tetragonal HfN4Zr3 in P4/mmm, (110) face, film 4.5 angstroms in thickness | DFT (r2SCAN) | workfunction: 2.72 eV